{"formula": "ScHf2N3", "sg": "P-3m1", "xc": "RPA@r2SCAN", "formation energy [eV per atom]": -1.92}
{"formula": "rhombohedral AsIn2AlO6", "sg": "R3", "xc": "LAK", "remark": "doubtful: it includes the strain energy of another functional's geometry", "formation energy [eV per atom]": -2.01}
{"formula": "monoclinic OsGaO4", "sg": "P21/c", "xc": "rMS-RPBEl", "remark": "doubtful: it includes the strain energy of another functional's geometry", "formation energy [eV per atom]": -1.02}
{"formula": "WTi2Al3", "sg": "Amm2", "xc": "DFT-PBEsol", "formation energy [eV per atom]": -0.24}
{"formula": "ErZnSn", "sg": "P63/mmc", "xc": "DFT-PBEsol", "formation energy [eV per atom]": -0.59}
{"formula": "monoclinic SrCaLa2Ag2S6", "sg": "Pm", "xc": "DFT-PBEsol", "formation energy [eV per atom]": -1.65}
{"formula": "monoclinic Cs8SeSTe2", "sg": "P2/m", "xc": "SCAN+rVV10", "remark": "doubtful: it includes the strain energy of another functional's geometry", "formation energy [eV per atom]": -1.22}
{"formula": "trigonal InGa3PSb3", "sg": "P3m1", "xc": "SevenNet-0 (machine-learned potential)", "formation energy [eV per atom]": -0.14}